Simulation summary

DFT (PBEsol) predicts that orthorhombic AlCo₂Rh₂Ti₂Zn (Fmm2) has a mean atomic volume of 12.9 A^3/atom. DFT (PBEsol) predicts that monoclinic Se₆SrZn₅ (C2/m) has a mean atomic volume of 20.6 A^3/atom. MACE-MPA-0+D3(BJ) (machine-learned potential) gives trigonal As₂Te (P3̄m1) (+1.5% [11̄00] uniaxial strain) a mean atomic volume of 24.4 A^3/atom. r²SCAN+D3(BJ) predicts that C4H6 (C2/m) (remark: doubtful) has a mean atomic volume of 8.7 A^3/atom. r²SCAN+rVV10 gives monoclinic SSn₃Te₂ (Cm) a mean atomic volume of 29.5 A^3/atom. MACE-MPA-0 (machine-learned potential) predicts that rhombohedral HfNb₃O₈ (R3̄m) has a mean atomic volume of 10.8 A^3/atom. HISS predicts that orthorhombic Ge₂Pd (Cmce) has a mean atomic volume of 17.1 A^3/atom. rVV10 predicts that rhombohedral BiPTe₃ (R3m) has a mean atomic volume of 31.3 A^3/atom. DFT (PBEsol) predicts that monoclinic Au₂In₅ (C2/m) has a mean atomic volume of 23.3 A^3/atom. r2SCAN meta-GGA gives TlMgSbBr6 (P-31c) a mean atomic volume of 35.1 A^3/atom. DFT-LDA predicts that Ge4Si7C (P3m1) (+1.5% biaxial strain in the (0001) plane) has a mean atomic volume of 19.3 A^3/atom. r2SCAN meta-GGA predicts that orthorhombic NiO₃Sc (Pnma) (↑↓↑↓ spin stacking of (001) planes) has a mean atomic volume of 9.6 A^3/atom.